crystal & case & theory & result \\
\hline
gaseous SbBr & name: antimony monobromide & ωB97M-V//ωB97X-D3(BJ) & Sb 5p component of the MO emptied upon vertical ionization 85 %; Br 4p component of the MO emptied upon vertical ionization 14 %; root-mean-square orbital radius r$_{rms}$ of the electron removed by vertical ionization 1.8 Å \\
gaseous SbI & name: antimony monoiodide & ωB97M-V//ωB97X-D3(BJ) & Sb 5p component of the MO emptied upon vertical ionization 81 %; I 5p component of the MO emptied upon vertical ionization 18 %; root-mean-square orbital radius r$_{rms}$ of the electron removed by vertical ionization 1.9 Å \\
gaseous SbEtCl2 & name: dichloro(ethyl)antimony & ωB97M-V//ωB97X-D3(BJ) & Sb 5p component of the MO emptied upon vertical ionization 36 %; Cl 3p component of the MO emptied upon vertical ionization 23 %; C 2p component of the MO emptied upon vertical ionization 23 %; Sb 5s component of the MO emptied upon vertical ionization 12 %; H 1s component of the MO emptied upon vertical ionization 4 %; root-mean-square orbital radius r$_{rms}$ of the electron removed by vertical ionization 2.1 Å \\